Calculated properties

| Crystal | Case | Theory | Remark | Common logarithm of the reaction probability per surface collision from the gas phase at 300 °C, layer blocking not included |
|---|---|---|---|---|
| elementary step Mo((CH₃)₃CN)2(N(CH₃)₂)2(ads) → Mo((CH₃)₃CN)2(N(CH₃)₂)(ads) + N(CH₃)₂(ads) on NH-precovered Mo(321) (9.0 NH nm⁻²) | A = 1.67 nm² | harmonic transition-state theory on RPBE//rev-vdW-DF2 | the layer rearranges into a higher form than its reference, and a lower one may exist; the search may have missed a lower arrangement of the layer; any barrier to entering the layer is left out; may be too fast, as any rise to the separated fragments isn't counted | -22.2 |